We ran r2SCAN with HSE06 band edges on the Al(Mg) defect in Mg4 O9 Sb2 [No. 165] (Wyckoff position 4d (1/3, 2/3, 0.02), most favorable growth conditions for the defect) (remark: further charges may be stable) and found that its midgap formation energy is -0.03 eV.

When the Ga(N) defect in B1 Ga7 N8 [No. 8] (Wyckoff site 4b, x = 0.08, y = 0.28, z = 0.53, growth conditions minimizing the defect formation energy) is calculated with r2SCAN with HSE06 band edges (remark: further charges may be stable), the midgap formation energy is 3.90 eV.

When the H(i) defect in Cu3 Sb4 Y3 [No. 220] (in the growth environment that most promotes this defect) is calculated with r2SCAN with HSE06 band edges, the midgap formation energy is 1.45 eV.

When the Ga(Ge) defect in Ge1 I6 K2 O18 [No. 148] (in equilibrium with the competing phases the host would decompose into) is calculated with r2SCAN with HSE06 band edges, the midgap formation energy is -0.52 eV.

When interstitial V in IrV3O9 [C2/c] (in the growth that favours it most) is calculated with r2SCAN with HSE06 band edges, the midgap formation energy is 3.53 eV.

We ran r2SCAN with HSE06 band edges on the Se(Sb) defect in half-Heusler TaRuSb (in the growth environment that most promotes this defect) (remark: further charges may be stable) and found that its midgap formation energy is 1.19 eV.

We ran r2SCAN+rVV10 with HSE06 band edges on the V(Cd) defect in Cd1 Ga4 Sb4 Se1 [No. 160] (in the growth environment that most promotes this defect) and found that its midgap formation energy is 0.78 eV.

We ran r2SCAN with HSE06 band edges on Sr on Bi's site in SrBi2O6 [P-31m] (in equilibrium with the phases into which the crystal would decompose) (remark: further charges may be stable) and found that its midgap formation energy is 3.64 eV.